Calculated properties

crystal & case & functional & remark & C-13 isotropic hyperfine constant (A_iso) on the maximum-spin atom, charge state +1 [MHz] \\
\hline
interstitial C near the interface of SiO2 on the polar faces of 4H-SiC & 4.2 Å into the 4H-SiC from interface 1, the Si face, (0001), of 4H-SiC against SiO2, bonded to 1 C + 2 Si at charge +2, bonded to 1 C + 3 Si at charge -2 & HSE06 & one site in one model; this method missed its lab check & 50.1 \\